Formula	Space group	Functional	Calculated minimum vertical band gap [eV]
rhombohedral Al2GaScSe6	R3	HSE06 hybrid DFT	1.783